{"compound": "gas-phase ligand exchange Mo((CH3)3CN)2(N(CH3)2)2 + Al(CH3)3 → Mo((CH3)3CN)2(N(CH3)2)(CH3) + Al(N(CH3)2)(CH3)2", "method": "PW6B95-D3(BJ)//ωB97X-D3(BJ)", "remark": "not checked against measurements", "298 K reaction enthalpy [kJ/mol]": -23.4}
{"compound": "monoclinic gallium sesquioxide", "system": "Al-Ti pair (Al(Ga)–Ti(Ga)), charge +1, on the Ga site with 6 O at 1.94 to 2.07 Å, atom: O with 1 Ga at 1.88 Å, 1 Ti at 1.89 Å and 1 Al at 1.96 Å, 1.9 Å from the defect", "method": "PBEsol ΔSCF on r2SCAN geometries", "remark": "such values missed their lab check", "ΔE_B(O 1s) relative to the same site in the perfect lattice [eV]": 0.69, "O 1s XPS chemical shift vs. the mean of all oxygen sites in the defect-free crystal [eV]": 0.47}
{"compound": "bare Ti(0001) surface", "system": "ordered monolayer of the phosphonic acid C18H39O3P (R-PO(OH)2 → RPO3H* + ½ H2, R = octadecyl), Γ = 4.49 molecules nm⁻², 1/cell", "method": "rev-vdW-DF2", "remark": "not checked against measurements; r2SCAN+rVV10's magnetism here may be an artefact; without spin, though the layer may be magnetic", "energy of reaction per attached molecule starting from the unfunctionalised substrate and the gas (negative if downhill) [eV]": -5.27, "areal reaction energy ΔE/A (uncoated surface and gas as reference, ΔE < 0 favorable) [eV/nm²]": -23.7}
{"compound": "AlH(CH3)2 adsorbed on Al-terminated γ-TiAl(110) precovered with 7.3 I per nm²", "system": "1.37 nm² cell", "method": "optB88-vdW//rev-vdW-DF2", "remark": "the layer has a lower arrangement that the search missed; the search may have missed a lower arrangement of the layer; may include a further rebuilding of the surface; a rough estimate, and no saddle; the path's top lies elsewhere", "E_pen through the adlayer (relative to the gas phase) [eV]": 0.56}
{"compound": "dissociation of adsorbed HCHO into adsorbed CH2 and O on Rh(111) at an EtCp precoverage of 1.9 nm⁻²", "system": "A = 1.57 nm²", "method": "rev-vdW-DF2", "remark": "this method missed its lab check on clean surfaces' barriers; the clean surface's cell may differ in width", "difference in gas-referenced transition-state energy between the covered and clean surfaces (covered − clean) [eV]": 0.04}
{"compound": "rutile GeO2 (P42/mnm) with a 4.17% Ta fraction on the Ge sublattice (1.5×10²¹ cm⁻³)", "system": "neutral dopants in a periodic supercell, undoped r2SCAN lattice parameters, without SOC", "method": "TASK on r2SCAN geometries", "remark": "not checked against measurements", "rms electron–impurity matrix element times supercell volume at momentum transfer 0.73 Å⁻¹, 1.54 eV from the band edge [eV Å³]": 30}
{"compound": "cation-codoped polar orthorhombic Hf0.5Zr0.5O2 containing Mg (6.25% of cation sites) and Nb (12.5% of cation sites)", "system": "0 GPa, one Hf13Zr13Nb4Mg2O64 quasirandom supercell, spatially uniform +P to −P switching, cross-plane oxygen motion through Pbcm", "method": "DFT-LDA", "remark": "not checked against measurements", "energy barrier for polarization reversal [meV per formula unit]": 143.7, "total energy change on polarization reversal with the dopant configuration frozen [meV per formula unit]": 4.6, "P_s along c (ΔP/2) [μC/cm2]": 68.2}
{"compound": "bare monoclinic HfO2(001)", "system": "surface Hf atom (bonded to 4 O, and to 2 Cl of the adsorbate; 0.8 Å below the adsorbate-free surface's top heavy atom) beside intact adsorbed BCl3, coverage 0.95 per nm²", "method": "r2SCAN ΔSCF on r2SCAN+rVV10 geometries", "remark": "its lab check passed, but had no case like this; the surface is metastable, as it has a lower form; at best metastable, as a reacted form is lower; a bond of the surface opens; less sure for a transition metal in a compound", "Hf 4f7/2 relative binding energy (substrate line set to zero) [eV]": 0.32, "initial-state term of ΔE_B(Hf 4f7/2) relative to the substrate line [eV]": 0.19, "final-state component of the Hf 4f7/2 CLS (referenced to the substrate line) [eV]": 0.13}
{"compound": "a-GaZnO (Ga:Zn = 1:2)", "system": "H atom (neighbours Ga at 1.62 Å (which has 3 O), Zn at 1.82 Å (3 O); nearest O at 2.81 and 2.84 Å) at an O vacancy holding one H (charge 0; as H on metal; the missing O was bonded to 1 Ga and 3 Zn; nearest metals Ga at 1.7 Å, Zn at 2.0 Å, Zn at 2.8 Å, Zn at 3.1 Å and Ga at 3.5 Å)", "method": "r2SCAN meta-GGA", "remark": "a learned potential made the glass; the structure isn't a minimum in HSE06; it may ionize in a larger cell; this form is never the stable one in HSE06", "local s spin magnetization inside the PAW sphere [electrons]": 0.001}
{"compound": "Ir(111), with a quarter layer of O in fcc hollows (2×2), after adsorbing 7.9 F per nm²", "system": "1.02 nm² cell", "method": "RPBE//r2SCAN+rVV10", "remark": "a rebuilt layer, which a real surface needn't reach; r2SCAN+rVV10 missed its lab check on level shifts", "work function [eV]": 7.53, "work function change upon surface modification [eV]": 2.10}
{"compound": "amorphous oxide with a metal composition of In:Ga:Zn = 2:1:2", "system": "O atom (neighbours In at 2.07 Å (which has 5 O), In at 2.08 Å (5 O), In at 2.09 Å (5 O)), pristine structure from quench run 5, 1 eV line broadening, absolute energy scale set by the measured peak of ZnO", "method": "r2SCAN with half a core hole", "remark": "such values missed their lab check; a learned potential made the glass", "oxygen K-edge photoabsorption onset (defined by σ reaching 0.25 Mb) [eV]": 531.13, "normalized first moment of the O K-edge XAS spectrum over 528–548 eV [eV]": 538.80, "1st peak energy in O K-XANES (of 3 peaks) [eV]": 533.0, "photon energy of O K-edge absorption peak 2 of 3 [eV]": 539.3, "energy of the 3rd of 3 absorption maxima at the oxygen K edge [eV]": 546.0}
{"compound": "diamond-cubic germanium", "space_group": "Fd-3m", "system": "Sb-vacancy pair (Sb(Ge)–V(Ge)), at the measured lattice, charge 0, spin 1/2, about Cs symmetry, nucleus: Ge with 4 Ge at 2.45 to 2.46 Å, 4.09 Å from the atom with the most spin, mean of 2 alike", "method": "HSE06 hybrid DFT", "remark": "the isotropic part lacks core polarization", "⁷³Ge Fermi contact hyperfine interaction [MHz]": -14.9, "b(⁷³Ge) (hyperfine tensor with A∥ = a + 2b) [MHz]": -2.08}